Calculated properties

molybdenum vacancy close to the a-SiO2/ML-MoS2 interface, 3.1 Å into the monolayer MoS2 from interface 2, at a site bonded to 6 S
functional: r²SCAN+rVV10
remark: one site in one model; the carrier is trapped on other atoms nearby; the same calculation in HSE06 missed its lab check
transition level above valence band of monolayer MoS2 (-1/-2): 1.23 eV